{"compound": "As1 Fe1 Ge1 O1", "space_group": "Pmc21, orthorhombic", "method": "r²SCAN", "crystal density [g/cm³]": 5.39}
{"compound": "MgBi2", "space_group": "I4/mmm", "method": "r2SCAN+rVV10", "remark": "elastically unstable", "crystal density [g/cm³]": 8.56}
{"compound": "Lu2 O7 Zr2", "space_group": "C2/m, monoclinic", "method": "r²SCAN", "remark": "elastically unstable", "crystal density [g/cm³]": 6.17}
{"compound": "C1 Rh3 Yb1", "space_group": "Pm-3m, cubic", "method": "r²SCAN", "crystal density [g/cm³]": 11.6}
{"compound": "Tb2Co3Si5", "space_group": "Ibam", "method": "r²SCAN", "crystal density [g/cm³]": 7.17}
{"compound": "F6 K2 Rh1", "space_group": "P-3m1, trigonal", "method": "r²SCAN", "remark": "elastically unstable", "crystal density [g/cm³]": 3.76}
{"compound": "ordered Ba0.8Sr0.2", "space_group": "R-3m, rhombohedral", "method": "r²SCAN", "crystal density [g/cm³]": 3.23}
{"compound": "SrPd2In2", "space_group": "P4/nmm", "method": "r²SCAN", "crystal density [g/cm³]": 7.49}
{"compound": "Bi6GaO12", "space_group": "R-3", "method": "r²SCAN", "crystal density [g/cm³]": 9.16}
{"compound": "Ir5 Rh1 Ti6", "space_group": "C2/m, monoclinic", "method": "r²SCAN", "crystal density [g/cm³]": 12.6}
{"compound": "Au3 Mg4 Sr2 Zn1", "space_group": "P-4m2, tetragonal", "method": "r²SCAN", "crystal density [g/cm³]": 6.45}
{"compound": "Fe6 Si5", "space_group": "C2/m, monoclinic", "method": "r²SCAN", "crystal density [g/cm³]": 6.16}
{"compound": "Nb3Si(PO4)6", "space_group": "R3", "method": "r²SCAN", "crystal density [g/cm³]": 3.17}
{"compound": "GaAlP2S8", "space_group": "P222", "method": "r2SCAN+rVV10", "crystal density [g/cm³]": 2.28}
{"compound": "Fe6 Mg1 P4", "space_group": "P-6m2, hexagonal", "method": "r²SCAN", "crystal density [g/cm³]": 6.08}
{"compound": "TiW3N4", "space_group": "Pm-3m", "method": "r²SCAN", "remark": "elastically unstable", "crystal density [g/cm³]": 13.6}